When Ru1 Sc6 Te2 [P-62m] is calculated with DFT-LDA, the magnetic moment per atom is 0.00 μ_B/atom.
When Be3 Br6 Hg1 [R-3] is calculated with r2SCAN+rVV10, the magnetic moment per atom is 0.00 μ_B/atom.
We ran DFT (r2SCAN) on Ga1 Os4 Sc5 [Cmmm] and found that its magnetic moment per atom is 0.00 μ_B/atom.
When Ba1 Br1 O3 V1 [Pnma] is calculated with r2SCAN0, the magnetic moment per atom is 0.00 μ_B/atom.
We ran DFT (r2SCAN) on Ga1 O18 Ti36 [P3m1] and found that its magnetic moment per atom is 0.00 μ_B/atom.
When Ca1 Ge2 O12 Sn1 Ti4 [Pmmn] is calculated with DFT (r2SCAN), the magnetic moment per atom is 0.00 μ_B/atom.
When Li1 Lu1 Mg6 [P-43m] is calculated with DFT (r2SCAN), the magnetic moment per atom is 0.00 μ_B/atom.
We ran DFT (r2SCAN) on La2BeAl2O7 [P-421m] and found that its magnetic moment per atom is 0.00 μ_B/atom.
We ran hybrid DFT (HSE06) on Ag2 Cd2 P3 S9 [C2] and found that its magnetic moment per atom is 0.00 μ_B/atom.
When strontiofluorite (SrF2) is calculated with DFT (r2SCAN), the magnetic moment per atom is 0.00 μ_B/atom.
We ran DFT (r2SCAN) on Sb1 Sn2 Y3 Zr2 [Cmcm] and found that its magnetic moment per atom is 0.00 μ_B/atom.
When MgZn3Ga2Sb2N8 [P1] is calculated with r2SCAN+rVV10, the magnetic moment per atom is 0.00 μ_B/atom.
We ran r2SCAN+rVV10 on BaCuP [P213] and found that its magnetic moment per atom is 0.00 μ_B/atom.
When RaHo2Th(OH)12 [P-6] is calculated with DFT (r2SCAN) (remark: 4f moments left out), the magnetic moment per atom is 0.00 μ_B/atom.
We ran r2SCAN+rVV10 on verbeekite (PdSe2) and found that its magnetic moment per atom is 0.00 μ_B/atom.
We ran HSEsol on Ca3 Hf2 O7 [Cmc21] and found that its magnetic moment per atom is 0.00 μ_B/atom.
We ran hybrid DFT (HSE06) on LaLuTiO5 [Pnma] and found that its magnetic moment per atom is 0.00 μ_B/atom.
When Sr2NbO4 [Cmce] is calculated with DFT (r2SCAN), the magnetic moment per atom is 0.00 μ_B/atom.
We ran hybrid DFT (HSE06) on Be1 F4 Mg1 [I41/amd] and found that its magnetic moment per atom is 0.00 μ_B/atom.
We ran r2SCAN+U+rVV10 on Bi2Sb3Te5 [Pm] and found that its magnetic moment per atom is 0.00 μ_B/atom.
We ran DFT (r2SCAN) on Bi2 Br10 Ca1 Cd1 I2 Mg1 [C2] and found that its magnetic moment per atom is 0.00 μ_B/atom.
We ran DFT (r2SCAN) on Bi4 Gd2 O9 [I4/m] (remark: the magnetic order is undecided) and found that its magnetic moment per atom is 0.00 μ_B/atom.
We ran DFT (PBEsol) on Ba1 Ge1 N2 [Cmce] and found that its magnetic moment per atom is 0.00 μ_B/atom.
We ran DFT (r2SCAN) on Ac1 Rh1 [Pnma] and found that its magnetic moment per atom is 0.00 μ_B/atom.
We ran r2SCAN+rVV10 on B4 Br4 Sb1 [P4/nnc] and found that its magnetic moment per atom is 0.00 μ_B/atom.
When B1 Ni6 Pt10 [I4/mmm] is calculated with DFT (r2SCAN), the magnetic moment per atom is 0.52 μ_B/atom.
When Li2Ga2C3 [P-3m1] is calculated with r2SCAN+rVV10, the magnetic moment per atom is 0.00 μ_B/atom.
We ran DFT (r2SCAN) on Bi4 Nb5 [I4/m] and found that its magnetic moment per atom is 0.00 μ_B/atom.
When As2 Ba1 Os2 [I4/mmm] is calculated with DFT (r2SCAN), the magnetic moment per atom is 0.00 μ_B/atom.
We ran DFT (r2SCAN) on F27 Nb4 Sc4 [I4/mmm] (remark: the magnetic order is undecided) and found that its magnetic moment per atom is 0.00 μ_B/atom.
When ordered Mg0.5Zn0.5S [I-42d] is calculated with r2SCAN+rVV10, the magnetic moment per atom is 0.00 μ_B/atom.
When Cd12 La1 N1 Te15 Zn3 [R3m] is calculated with HSEsol, the magnetic moment per atom is 0.00 μ_B/atom.